Computed values

At the DD-PBE0 on HSE06 geometries level, B on C's site next to Sc on Si's site in 4H-SiC [P63mc] (4H polytype, charge -1, spin 1/2, on the hexagonal site of C and the quasi-cubic site of Si, about Cs symmetry, nucleus: Si with 3 C at 1.88 to 1.89 Å and 1 B at 1.90 Å, 1.9 Å from the atom with the most spin, mean of 2 alike) (remark: the isotropic part lacks core polarization) shows an isotropic ²⁹Si hyperfine parameter A_iso of 26.7 MHz and an anisotropic ²⁹Si hyperfine constant b (A∥ = a + 2b) of 0.81 MHz.
According to transition-state theory on rev-vdW-DF2//r2SCAN+rVV10, the reaction CH2* → CH* + H* (decomposition of an adsorbed fragment; the group's H moves to a surface Ge atom that is three or more bonds from its site) bridging neighbouring atoms of two dimers in one row (Ge and Ge) on otherwise clean Si(001)-2×1 with a top layer of Ge (periodic cell with a 2.36 nm² cross section) (remark: r2SCAN+rVV10 missed its lab check on barriers; a state with two lone dangling bonds may have a lower, spin-polarized form; the surface rearranged as it relaxed) has a log10 of the first-order rate constant for barrier crossing in 1/s at 400 °C of -3.2, a log10 of the first-order rate constant for barrier crossing in 1/s at 600 °C of 0.6, a log10 of the first-order rate constant for barrier crossing in 1/s at 800 °C of 3.1 and a log10 of the first-order rate constant for barrier crossing in 1/s at 1000 °C of 4.7.
According to HSE06 on r2SCAN geometries, MgF2 [#136] (rutile-type structure, shear on (110) along [001], other stresses relaxed) (remark: the same calculation in r2SCAN missed its lab check) has an ideal shear strength τ_max (estimated at the strain where the r2SCAN stress peaks) of 10.6 GPa.
According to DFT-HSE06, an added F atom (bonded to 1 Si at 1.59 Å; 2.0 Å into the amorphous SiO2 from the interface) at a Si dangling bond (backed by two O and one Si) with added F (charge 0; 1.7 Å into the amorphous SiO2 from the interface) in a stack of SiO2 on (110) silicon (remark: one small model of the interface) has a fluorine partial atomic charge (IAO scheme, ground state) of -0.54 e.
At the DFT-HSE06 level, substitutional Pd on the Zr site (Pd_{Zr}) in baddeleyite (ZrO2) (charge +1, spin 1/2, about C1 symmetry, nucleus: Zr with 7 O at 2.05 to 2.36 Å, 2.36 Å from the atom with the most spin) (remark: not checked against measurements; a lower, rearranged state exists) shows a ⁹¹Zr nuclear quadrupole coupling constant (NQCC) of -43.2 MHz and a η of 0.39.
At the ωB97X-D3(BJ) level, the gas-phase reaction CoCp2 + Si(OH)4 → Co(OSi(OH)3)Cp + CpH (second reactant: a molecular model of a silanol, in a model with no Si-H; surface modeled: silica) (remark: the new group bends back onto the metal, which a surface may not allow) shows a S(products) − S(reactants) at 298 K and 1 bar of 30.3 J/(mol K) and a reaction zero-point energy change ΔE_ZPE of 0.3 kJ mol⁻¹.
According to DFT-r2SCAN, the Σ3 (111)[1-10] symmetric tilt grain boundary in CsCl-type RuAl (pulled along its normal at 0 K with the lateral lattice held, 28-site bicrystal 4.2 Å across at its narrowest with boundaries 12 Å apart, 450 eV cutoff, strain counted from the clean bicrystal's length) has a distance between the Al-Ru neighbours that the load stretches most (at 0% strain) of 2.61 Å and a largest void radius at 0% strain (measured to the nearest nucleus) of 2.1 Å.
According to r2SCAN on r2SCAN+rVV10 geometries, an F atom (bonded to 2 Hf of the surface) of reacted XeF2 (split into Xe (with no bond to the surface) and 2 × F (on Hf)) on hydroxylated monoclinic HfO2(001) surface (7.6 bridging OH/nm²) (θ = 0.95 nm⁻²) (remark: other products may be lower) has a ground-state Bader charge of F of -0.72 e, a q_Bader(F) with the core hole (hole charge included) of 0.00 e and an adsorbate's uptake of Bader electrons in response to core ionisation (overstates the charge transfer) of 0.26.
At the rev-vdW-DF2 level, the band of the scissor of CH2 bonded to C and O (one mode per cell) at the reacting site after the step O-H* + SiMe3(OEt) → O-SiMe2(OEt)* + CH4 on hydroxylated α-cristobalite SiO2(101) (single silanols, 4.9 OH/nm²) (lateral cell size 1.6 nm²) (remark: such values missed their lab check in r2SCAN+rVV10; the product may have lower forms) shows a harmonic frequency of 1459 cm-1.
At the r2SCAN+rVV10 level, Si(100) slab with I surface coverage of 8.5 atoms per square nanometre, built from the bare p(2×2) surface with buckled dimers (lateral cell area of 1.18 nm²) (remark: a rebuilt layer, which a real surface needn't reach; this method missed its lab check on level shifts) shows a HOMO level of the slab's upper half relative to vacuum of -5.53 eV and a CBM of the slab's upper half vs. vacuum of -4.74 eV.
At the LAK with a full core hole on r2SCAN geometries level, an O atom (neighbours Ga at 1.94 Å (which has 4 O), Ga at 1.95 Å (4 O), Ga at 2.17 Å (5 O), In at 2.25 Å (5 O)) in indium gallium oxide (amorphous, 1 In per 1 Ga) (quenched, defect-free, sample ID 8, 1 eV broadening applied, energy calibrant: measured ZnO peak) (remark: such values missed their lab check; a learned potential made the glass) shows an oxygen K-edge photoabsorption onset (defined by σ reaching 0.25 Mb) of 532.95 eV, an absorption-weighted mean photon energy ⟨E⟩ at the O K edge from 528 to 548 eV of 538.22 eV, an oxygen K-edge absorption peak energy (1st of 2 peaks) of 534.8 eV and an O K-edge XAS peak position (peak 2 of 2) of 538.2 eV.
At the rev-vdW-DF2 on r2SCAN+rVV10 geometries level, one F atom on free-standing graphene with a divacancy whose 4 rim atoms are replaced by N (at the top of the permeation barrier) shows a net spin magnetic moment μ_s of 0.82 μB.
At the LAK on r2SCAN geometries level, an O atom (bonded to 4 Zn at 1.93 to 2.01 Å) in gallium zinc oxide (amorphous, 1 Ga per 5 Zn) (sample 7, generated by quenching, no defect introduced) (remark: such values missed their lab check; a learned potential made the glass) shows a ¹⁷O quadrupole coupling constant (C_Q) of -2.79 MHz.
At the LAK on r2SCAN geometries level, an O atom (bonded to 1 In and 2 Ga; 3.41 Å from the defect) at an O vacancy (charge +2; the missing O was bonded to 2 In and 1 Ga; nearest metals In at 2.3 Å, Ga at 2.7 Å, In at 2.8 Å, Ga at 3.1 Å and Ga at 3.3 Å) in a-InGaZnO (In:Ga:Zn = 1:4:1) (remark: such values missed their lab check; a learned potential made the glass) shows a ¹⁷O quadrupole coupling constant (C_Q) of 5.31 MHz.
At the DFT-HSE06 level, B on N's site next to N on B's site in h-BN [P63/mmc] (at the measured lattice, charge +1, spin 1/2, about Cs symmetry, nucleus: N with 1 N at 1.34 Å and 2 B at 1.38 to 1.55 Å, part of the defect, 1.34 Å from the atom with the most spin) shows a ¹⁴N isotropic hyperfine coupling constant of 11.3 MHz, a ¹⁴N anisotropic hyperfine constant b (A∥ = a + 2b) of 17.7 MHz, a quadrupolar coupling constant C_Q for nitrogen-14 of -3.73 MHz, a η of 0.89, a N↑ − N↓ in the atom's Voronoi cell of 0.315 electrons and a s-orbital spin population in the atom's PAW sphere of 0.008 electrons.
According to ωB97M-V/SMD//B3LYP-D4, H3PO4-induced Ti–O bond scission in Ti(OH)3-OSi(OH)3 (a cluster representing titanium silicate) in water (+3 explicit H₂O, c(etchant) = 1 mol/L, metal first coordinates the entering group, alternative to the most favorable path found) (remark: this method missed its lab check; the metal has fewer neighbors than in many solids, so may react far more easily than its film; the metal may hold too few waters; ωB97M-V's barriers on metals are below measured ones; forms with a further bridge, which can be much lower, were left out) has a largest free energy barrier at 25 °C measured from the reactants or any preceding minimum of 49.5 kJ mol⁻¹.
According to LAK on r2SCAN geometries, an O atom (bonded to 1 Ga and 2 Zn; 3.40 Å from the defect) at an O vacancy with one H 2.6 Å away (charge -1; as H on metal; the missing O was bonded to 3 Ga; the metals nearest to the vacant site are Ga at 1.4 Å, Ga at 1.6 Å, Ga at 2.2 Å, Ga at 3.4 Å and Zn at 3.4 Å) in gallium zinc oxide (amorphous, 2 Ga per 1 Zn) (remark: such values missed their lab check; a learned potential made the glass; metals trap two of the electrons) has a ¹⁷O quadrupole coupling constant (C_Q) of -3.72 MHz.
According to HSE06 on r2SCAN geometries, an O atom (bonded to 3 In and 1 Zn; 2.90 Å from the defect) at an O vacancy with one H 4.0 Å away (charge -1; as H on metal; the missing O was bonded to 2 In and 2 Zn; the metals nearest to the vacant site are In at 1.3 Å, In at 1.7 Å, In at 2.8 Å, Zn at 3.8 Å and Ga at 3.8 Å) in amorphous In-Ga-Zn oxide (In:Ga:Zn = 3:1:2) (remark: such values missed their lab check; a learned potential made the glass; metals trap two of the electrons, and in HSE06 such forms are almost never as stable as charge +1; the sign means little, as η is near 1) has a ¹⁷O quadrupole coupling constant (C_Q) of 3.44 MHz.
According to RPBE on rescaled rev-vdW-DF2 geometries, H diffusion toward the bulk at the (0001) face of Co in its ferromagnetic state (most weakly bound atom of a 10.5 atoms/nm² H adlayer (5 per cell), the rest remaining adsorbed, from its most stable subsurface site within 2.15 Å of the surface to its most stable site at a depth of 2.15–4.3 Å) (remark: not checked against measurements) has an overall activation energy (no ZPE) of 0.59 eV.
At the r2SCAN+rVV10//rev-vdW-DF2 level, the surface reaction Mo((CH3)3CN)2(N(CH3)2)2* -> Mo(CH3C(CH2)(CH3)N)((CH3)3CN)(N(CH3)2)2* + H* on CO/Mo(110) at 9.1 CO per nm² (simulation cell of 1.75 nm² in the surface plane) (remark: the same calculation in rev-vdW-DF2 missed its lab check on clean surfaces' barriers; the barrier may be far too high, as the path may not begin at the reactant's lowest pose; it binds differently on the clean surface) shows a ΔE_TS relative to the clean surface (gas-phase reference for both) of 4.60 eV.
At the PBEsol on r2SCAN geometries level, an Ga atom dissolved interstitially in amorphous W39Si23N38 (relaxation started from the biggest holes in the network, averaged over sites) (remark: not checked against measurements; a learned potential made the glass; the glass settled further at some sites) shows an incorporation energy with respect to bulk Ga of -0.27 eV.
At the r2SCAN+rVV10 level, the band of the antisymmetric C-H stretch of CH3 bonded to Si (6 modes per cell) at the reacting site after the step O-H* + SiMe3(NMe2) → O-SiMe3* + HNMe2 on TiN(111), with a full layer of O in the places of the next N, and H on one O in three (0.9 nm² cell) (remark: an idealized termination; the product may have lower forms) shows a mean bond distance of the stretching bonds of 1.093 Å and a Cartesian interatomic force constant along the bond of 30.3 eV/Å².
According to DFT-r2SCAN, CdTe (F-43m) with Al on 1.56% of the Cd sites (2.3×10²⁰ cm⁻³) (periodic array of neutral dopants, at the undoped r2SCAN+rVV10 lattice, no spin-orbit coupling) (remark: not checked against measurements) has an E_F − E_C of 0.766 eV.
According to DFT-r2SCAN, interstitial H in hexagonal La2O3 [P-3m1] (charge -1, D3d symmetry, local vibrational mode: the highest of 3, 2-fold degenerate) has a harmonic frequency shift on replacing the defect's hydrogen with deuterium of -266.0 cm-1 and a harmonic H/D frequency ratio with the defect's H replaced by D of 1.368.
According to DFT-r2SCAN, a Zn atom (bonded to 4 O; 3.27 Å from the defect) at an O vacancy holding one H (charge -1; as H on metal; the missing O was bonded to 2 In and 1 Zn; nearest metals In at 1.8 Å, In at 1.9 Å, Zn at 2.2 Å, Ga at 3.3 Å and Zn at 3.5 Å) in a-InGaZnO4 model prepared by cooling at 3 K/ps (remark: such values missed their lab check; a learned potential made the glass; it may ionize in a larger cell; metals trap two of the electrons, and in HSE06 such forms are almost never as stable as charge +1) has a C_Q(⁶⁷Zn) of 28.2 MHz and a quadrupole asymmetry parameter η of 0.78.
At the DFT-r2SCAN level, an O atom (bonded to 2 In and 1 Ga; 2.72 Å from the defect) at interstitial H (charge -1; as a hydroxyl; nearest metals Ga at 2.3 Å, In at 2.6 Å, In at 2.8 Å, Ga at 3.0 Å and In at 3.3 Å) in indium gallium oxide (amorphous, 3 In per 1 Ga) (remark: not checked against measurements; a learned potential made the glass; the structure isn't a minimum in HSE06; it may ionize in a larger cell; metals trap two of the electrons, and in HSE06 such forms are almost never as stable as charge +1; includes a lasting rearrangement of the glass; without the cell's charged background, about 0.2 eV higher per unit of positive charge; with the core hole its sign may differ) shows an initial-state O 1s core-level binding energy shift relative to the O average in the defect-free film of -0.10 eV and an initial-state ΔBE(O 1s) vs. the same atom without the defect of -0.01 eV.
At the DFT-r2SCAN level, Cr solute at the (21-31) twin boundary in hexagonal close-packed Ru (Ru-site substitution at the loosest site, GB area per solute 0.93 nm²) (remark: this method missed its lab check) shows a segregation energy ΔE_seg from a bulk Ru substitutional site (negative if bound) of -0.09 eV.
At the DFT (LDA) level, 2D Sn2SSe (SnS prototype), top Sn+S, bottom Sn+Se (polar shift rotated to zigzag, polar-phase lattice parameters) (remark: not checked against measurements) shows an energy difference ΔE relative to the polar phase of 6.75 meV per 4-atom cell.
At the LAK on r2SCAN geometries level, an O atom (bonded to 3 In; to 4 In without the defect; 3.28 Å from the defect) at an O vacancy (charge +2; the missing O was bonded to 4 In; nearest metals In at 2.3 Å, In at 2.5 Å, In at 2.7 Å, In at 2.8 Å and Zn at 3.1 Å) in indium zinc oxide (amorphous, 1 In per 1 Zn) (remark: such values missed their lab check; a learned potential made the glass; includes a lasting rearrangement of the glass) shows a ¹⁷O quadrupole coupling constant (C_Q) of 4.97 MHz.
According to r2SCAN with half a core hole, an O atom (of a hydroxyl; neighbours Ga at 1.85 Å (which has 4 O), In at 2.15 Å (6 O); H at 0.974 Å; 0.97 Å from the defect) at interstitial H (charge +1; as a hydroxyl; nearest metals Ga at 2.4 Å, In at 2.6 Å, In at 2.7 Å, In at 3.0 Å and Ga at 3.1 Å) in amorphous In-Ga oxide (In:Ga = 1:2) (1 eV broadening, energy scale calibrated to ZnO's measured peak) (remark: not checked against measurements; a learned potential made the glass) has a σ_peak of the O K-edge absorption (single peak) of 1.61 Mb.
At the DD-r2SCAN level, substitutional Cr on the Ti site (Cr_{Ti}) in tetragonal SrTiO3 [#140] (net spin moment: 2 μB for charge 0, 3 μB for charge -1) (remark: the carrier changes its orbital on the way; depends on the cell's size; may include a distortion of the host itself; such barriers missed their lab check, and real ones can be far lower) shows a classical electron-capture energy barrier from the crossing of the configuration-coordinate curves, initial charge 0 of 0.30 eV, a Marcus activation energy for electron capture by the defect in charge state 0 of 0.36 eV and a non-radiative hole-capture barrier by Marcus theory, starting from charge state -1 of 0.01 eV.
According to RPBE//r2SCAN+rVV10, the etch step (*Ge)2(*GeF)GeF + NH3(g) → (*Ge)2(*GeF)Ge(NH2) + HF(g) (NH3 replacing F) on (2×1) Ge(100) with one fluorine atom chemisorbed on each atom of the surface dimers (periodic slab with a lateral area of 1.28 nm²) (remark: r2SCAN+rVV10 missed its lab check on barriers; a lower path may exist) has an energy barrier from the adsorbed reactants to the transition state of 0.44 eV, a transition-state energy relative to the separated reactants of 0.12 eV, a reverse barrier from an intermediate of 0.18 eV and an overall barrier height (greatest energy of any state above any preceding one, desorption steps included) of 0.64 eV.